| Formula | Space group | Case | Method | Remark | Result | measured |
|---|---|---|---|---|---|---|
| CaF<sub>2</sub> | P6<sub>3</sub>/mmc | - | HSE06+BSE | - | lowest direct exciton binding energy 1.124 eV; energy of the first bright exciton 7.052 eV; n(589 nm) with excitonic effects 1.609 | CaF2 (Fm-3m): exciton binding energy = 1 eV (single crystal, from exciton peak to conduction band bottom, spectra accuracy about 0.6 eV, X-ray emission/quantum yield spectra); CaF2 (fluorite): refractive index = 1.434 (single crystal, average index) |
| SrAl<sub>2</sub>P<sub>2</sub> | P6<sub>3</sub>/mmc | - | PET-OMAD-S+D3(BJ) (machine-learned potential) | - | Voigt–Reuss–Hill shear modulus 46.41 GPa; modulus of elasticity (Hill average) 114.1 GPa; elastic stiffness coefficient c<sub>11</sub> 136.7 GPa; elastic stiffness coefficient c<sub>12</sub> 43.47 GPa; elastic stiffness coefficient c<sub>13</sub> 36.86 GPa; elastic stiffness coefficient c<sub>33</sub> 125.7 GPa | - |
| LiZnIn | C2/m | - | DFT (PBEsol) | - | mean bond length between the Li site and its 16 nearest neighbours 3.225 Å | - |
| Cd<sub>2</sub>SnGeP<sub>3</sub>As | P1 | - | DFT (r2SCAN) | - | cell volume per atom 25 A^3/atom | - |
| bcc Si | - | - | hybrid DFT (HSE06) | - | calculated electronic band gap 0.0 eV | Si (diamond, Fd-3m): band gap = 1.14 eV |
| In<sub>5</sub>BAs<sub>4</sub>Sb<sub>2</sub> | P3m1 | - | DFT (PBEsol) | - | Voigt–Reuss–Hill shear modulus 14.11 GPa; modulus of elasticity (Hill average) 38.88 GPa; elastic stiffness coefficient c<sub>11</sub> 64.83 GPa; elastic stiffness coefficient c<sub>12</sub> 52.48 GPa; elastic stiffness coefficient c<sub>13</sub> 33.63 GPa; elastic stiffness coefficient c<sub>33</sub> 109.9 GPa | - |
| NbNi<sub>2</sub>Al | P4/mmm | - | DFT (r2SCAN) | - | formation energy from the elements -0.4 eV atom⁻¹ | - |
| Si2CO6 | C222 | - | DFT (r2SCAN) | - | cell volume per atom 12 A^3/atom | - |
| SmSF | P4/nmm | - | HSEsol | - | magnetic moment 1.7 μB per atom | - |
| In<sub>3</sub>GaN<sub>3</sub>Sb | P3m1 | uniaxial strain ε = +1% along [0001] | r2SCAN+rVV10 | - | mean transverse normal strain -0.072 % | - |
| AgRh<sub>2</sub>CoAl<sub>4</sub> | R-3m | - | LAK | doubtful: it includes the strain energy of another functional's geometry | formation energy from the elements -0.5 eV atom⁻¹ | - |
| Co5Cu | P2/m | +1.5% biaxial strain in the (010) plane | DFT (PBEsol) | - | lattice constant a 4.342 Å; unit cell dimension b 2.428 Å; c-axis lattice parameter 6.111 Å; ρ<sub>calc</sub> 9.234 g/cc; mean distance to the closest neighbouring atom 2.428 Å; shortest Co nearest-neighbour distance 2.428 Å | - |
| In5P2As2Sb | C2 | - | DFT (r2SCAN) | - | electron band mass 0.03 m0 | - |
| MgBeZn<sub>2</sub>Se<sub>4</sub> | I-42m | - | hybrid DFT (HSE06) | - | electron band mass 0.17 m0 | - |
| AuCl<sub>3</sub> | P2<sub>1</sub>/c | +1.5% equibiaxial strain in (001) | r2SCAN+D3(BJ) | - | median of the energy distribution of optical transitions 4.592 eV | - |
| BaCaY4O8 | F-43m | - | DFT (PBEsol) | - | cell volume per atom 16 A^3/atom | - |
| Pd<sub>2</sub>NiIn | P4/mmm | - | DFT (r2SCAN) | - | cell volume per atom 15 A^3/atom | - |
| LiScSe<sub>2</sub> | P3m1 | - | HSEsol | - | cell volume per atom 22 A^3/atom | - |
| Ba<sub>2</sub>SeH<sub>2</sub> | I4/mmm | - | vdW-DF3-opt2 | doubtful | hole effective mass (harmonic mean over directions) 2.030 m0 | - |
| Fe<sub>2</sub>CoGe | P4/mmm | - | optPBE-vdW | - | orbital moment m<sub>orb</sub> of the most strongly magnetic element 0.054 Bohr magnetons | - |
| Ga<sub>2</sub>Al<sub>8</sub>P<sub>4</sub>Sb<sub>5</sub>As | C2 | - | DFT (r2SCAN) | - | cell volume per atom 25 A^3/atom | - |
| TlGaSSe | P6<sub>3</sub>mc | uniaxial strain ε = +3.6% along [11-20] | HSE06+D3 | - | calculated electronic band gap 0.8 eV | - |
| GeCl<sub>3</sub> | R-3 | P = 4 GPa | DFT (LDA) | - | calculated minimum vertical band gap 3.535 eV | - |
| ZrTeFI | R3m | R3m order with 55% unlike pairs | HSE06+D3 | - | calculated electronic band gap 1.5 eV | - |